DFT results

crystal, symmetry, theory, remark, heat of formation [eV atom⁻¹]
Na2YKI5Br, P1, LDA, doubtful: it includes the strain energy of another functional's geometry, -1.71
Ag3MgB, P63/mmc, HSE06, doubtful: it includes the strain energy of another functional's geometry, 0.30
HgCdS2, P3m1, LDA, -, -0.49
Au2Sc3Mg3, P-62m, r2SCAN+rVV10, -, -0.49
NiRuGe2, P4/mmm, LDA, -, -0.17
Zn3MgS4, P-43m, MACE-MPA-0+D3(BJ) (machine-learned potential), -, -1.02
AlCu4, C2/m, SevenNet-l3i5 (machine-learned potential), -, -0.17
MoPbF6, R-3, PBEsol, -, -2.38
Al2Zn3MgBa4, Cm, r2SCAN, -, -0.20
Zr2Hf, P6/mmm, SOGGA, -, -0.04
WMo2TaN4, Amm2, PBEsol, -, -0.67
Ca4P2IBr, P2/m, PBEsol, -, -1.57
ZrCu4Sn, F-43m, r2SCAN, -, -0.06
In2LaCsBr6, R3, WC, -, -1.63
Fr2CuAgTiTe4, C222, r2SCAN, -, -0.85
PdIrHfSc, F-43m, MACE-MPA-0 (machine-learned potential), -, -0.90
Zn5S4Se, R3m, PBEsol, -, -0.79
Ga2MgSr, R3m, r2SCAN, -, -0.28
GaIn6P4As3, R3m, r2SCAN+rVV10, -, -0.35
BiCuAg2O4, P1, RPA@r2SCAN, doubtful: it includes the strain energy of another functional's geometry, -0.41
Hf2AlB6, P6/mmm, HSE06, -, -0.67
CdSn4Te5, I4/m, PBEsol, -, -0.28
ErHBr2, P63/mmc, rVV10, -, -1.58
Li2Mg2SbBi, P4mm, PBEsol+D3, -, -0.48
ZnSi, Pnma, r2SCAN+SOC, -, 0.32
CdMg2Te3, Cmc21, vdW-DF3-opt1, -, -0.70
RuZrK2O6, Amm2, HSE06, doubtful: it includes the strain energy of another functional's geometry, -1.80
ZrTaCN, Pmm2, r2SCAN+D3(BJ)-ATM+SOC, -, -1.23
InNaRb2Br4, P2/m, HSE06, -, -1.56
CuRh, P4/nmm, PBEsol, -, 0.05
BSiGeP, Cc, MACE-MPA-0 (machine-learned potential), -, -0.03
In5N3P2, R-3m, LDA, doubtful: it includes the strain energy of another functional's geometry, 0.02